Task: estimate the r2SCAN result for Cu₂La₃Pd₆ in Im-3m, cubic.
Answer: elastic constant (C11) 119 GPa, elastic constant (C12) 76.6 GPa and elastic constant (C44) 45.5 GPa

Task: estimate the r2SCAN result for MnRhSi in P-62m, hexagonal.
Answer: unscreened plasma energy of free electrons 3.59 eV, least unscreened plasma energy over polarisations 2.46 eV, lowest plasmon 19.56 eV, sunlight absorbed by an opaque piece 47 %, daylight through a 10 nm film 26 % and width of hyperbolic range 0.22 eV